Simulation summary

## CaIn2P2 in P63/mmc, Si on P's site
HSE06 results
transition level above valence band (0/-1): 0.01 eV
transition level below conduction band (0/-1): 1.11 eV

## Rb$_{2}$Hg$_{3}$S$_{4}$ in Ibam, $\mathrm{F_{S}}$
r²SCAN+rVV10 with HSE06 band edges results
transition level above valence band (+1/-1): 1.52 eV
transition level below conduction band (+1/-1): 1.21 eV

## BiZn$_{2}$VO$_{6}$ in P$\bar{1}$, $\mathrm{Sn_{Bi}}$
r²SCAN with HSE06 band edges results
remark: further charges may be stable
transition level above valence band (+1/-1): 2.32 eV
transition level below conduction band (+1/-1): 1.73 eV

## KBOF2 in P21/c, interstitial H
HSE06 results
transition level above valence band (+1/-1): 4.78 eV
transition level below conduction band (+1/-1): 3.33 eV

## AgCd$_{2}$GaS$_{4}$ in Pmn2$_{1}$, $\mathrm{Sr_{Ag}}$
r²SCAN with HSE06 band edges results
remark: further charges may be stable
transition level above valence band (+1/0): 2.19 eV
transition level below conduction band (+1/0): 0.03 eV

## Mg2SnSiAs4 in I-4, O on As's site
HSE06 results
transition level above valence band (+1/0): 0.70 eV
transition level below conduction band (+1/0): 1.19 eV
transition level above valence band (0/-1): 0.88 eV
transition level below conduction band (0/-1): 1.01 eV

## open-framework Si (Si24), $\mathrm{Cu_{i}}$
DD-RSH-CAM results
transition level above valence band (+1/0): 0.97 eV
transition level below conduction band (+1/0): 0.03 eV
experiment: Si (Fd-3m): defect level below the conduction band 0.15 eV (for Cu, donor, interstitial Cu)

## AgZnGaS3 in Cm, S vacancy, site 2a at 0.5 0 0.7
r²SCAN with HSE06 band edges results
remark: further charges may be stable
transition level above valence band (+2/0): 0.34 eV
transition level below conduction band (+2/0): 1.60 eV

## Y2ScInS6 in R3, F on S's site, site 9b at 0.04 0.35 0.77
r²SCAN with HSE06 band edges results
transition level above valence band (+1/-1): 2.36 eV
transition level below conduction band (+1/-1): 0.28 eV

## huntite-type HoAl$_{3}$(BO$_{3}$)$_{4}$, $\mathrm{F_{O}}$, 9e site (0.85, 0, 0.5)
r²SCAN with HSE06 band edges results
remark: 4f levels left out
transition level above valence band (+1/0): 5.72 eV
transition level below conduction band (+1/0): 1.80 eV
transition level above valence band (0/-1): 5.73 eV
transition level below conduction band (0/-1): 1.80 eV

## Ti$_{2}$O(PO$_{4}$)$_{2}$ in P$\bar{1}$, $\mathrm{Li_{i}}$
HSE06 results
remark: further charges may be stable
transition level above valence band (+1/0): 3.74 eV
transition level below conduction band (+1/0): 1.06 eV

## K3Al2As3 in P21/m, interstitial Al
r²SCAN+rVV10 with HSE06 band edges results
transition level above valence band (+3/+2): 0.19 eV
transition level below conduction band (+3/+2): 1.90 eV
transition level above valence band (+2/+1): 0.52 eV
transition level below conduction band (+2/+1): 1.57 eV
transition level above valence band (+1/0): 1.22 eV
transition level below conduction band (+1/0): 0.86 eV

## monoclinic ZrO2 in P21/c, Y on Zr's site next to a vacancy of O
HSE06 results
transition level above valence band (+1/0): 3.87 eV
transition level below conduction band (+1/0): 1.34 eV
transition level above valence band (0/-1): 4.47 eV
transition level below conduction band (0/-1): 0.73 eV

## cubic In$_{2}$O$_{3}$, vanadium replacing indium, crystallographic site 24d, x/a = 0.28, y/b = 0, z/c = 0.25
HSE06 results
remark: further charges may be stable
transition level above valence band (+2/+1): 1.41 eV
transition level below conduction band (+2/+1): 1.18 eV

## SrVO2(SeO3)F in Pbca, Ni on V's site
HSE06 results
transition level above valence band (+2/+1): 0.42 eV
transition level below conduction band (+2/+1): 4.07 eV
transition level above valence band (+1/0): 1.52 eV
transition level below conduction band (+1/0): 2.96 eV
transition level above valence band (0/-2): 3.12 eV
transition level below conduction band (0/-2): 1.37 eV

## fluorite CaF$_{2}$, $\mathrm{F_{i}}$-$\mathrm{La_{Ca}}$ associate
HSE06 results
remark: the host may rearrange around La_Ca–F_i(-1)
transition level above valence band (0/-1): 9.06 eV
transition level below conduction band (0/-1): 0.40 eV

## In2GeSe in I-42d, interstitial H
DD-RSH-CAM results
transition level above valence band (+1/0): 0.55 eV
transition level below conduction band (+1/0): 0.00 eV

## CaGeO$_{3}$ in P$\bar{1}$, $\mathrm{V_{O}}$, 2i Wyckoff site with reduced coordinates (0.36, 0.88, 0.62)
DD-RSH-CAM results
remark: further charges may be stable
transition level above valence band (+2/0): 3.81 eV
transition level below conduction band (+2/0): 3.46 eV

## ScWN$_{3}$ in R3c, $\mathrm{Sc_{W}}$
r²SCAN with HSE06 band edges results
transition level above valence band (+3/-3): 1.21 eV
transition level below conduction band (+3/-3): 1.23 eV

## Li2In2SiSe6 in Cc, Li vacancy, site 4a at 0 0.1 0
r²SCAN+rVV10 with HSE06 band edges results
remark: further charges may be stable
transition level above valence band (0/-1): 0.61 eV
transition level below conduction band (0/-1): 1.85 eV

## HfZrO$_{4}$ in P2$_{1}$, $\mathrm{Ga_{Zr}}$
HSE06 results
remark: further charges may be stable
transition level above valence band (+1/-1): 1.21 eV
transition level below conduction band (+1/-1): 4.52 eV

## 4H-SiC, $\mathrm{V_{Si}}$-$\mathrm{Ge_{Si}}$ associate
HSE06 results
remark: Ge_Si–v_Si(-4) may not be converged; Ge_Si–v_Si can rearrange into a lower defect; at or just beyond a band edge in HSE06
transition level above valence band (-3/-4): 3.14 eV
transition level below conduction band (-3/-4): 0.00 eV

## low quartz (SiO$_{2}$), $\mathrm{C_{Si}}$
r2SCAN results
transition level above valence band (+1/0): 0.06 eV

## Pb$_{4}$Zr$_{3}$TiO$_{12}$ in P1, $\mathrm{N_{O}}$, 1a site at (0.03, 0.38, 0.02)
HSE06 results
remark: further charges may be stable
transition level above valence band (+3/-1): 1.35 eV
transition level below conduction band (+3/-1): 2.62 eV